Simulation summary

S on O's site next to interstitial Cu in monoclinic HfO2 (P21/c) (charge +2, spin 1/2, on the O site with 3 Hf at a mean 2.08 Å, about C1 symmetry, nucleus: Cu with 3 O at 1.91 to 1.95 Å, 1 S at 2.25 Å and 2 Hf at 2.60 to 2.61 Å, part of the defect and with the most spin) was studied in DD-PBE0 on HSE06 geometries (remark: transition-metal guests' couplings missed their lab check; much of the isotropic part may be the PAW potential's error; the orbital term is left out, and may be large), where its isotropic ⁶³Cu hyperfine coupling a equals -357 MHz.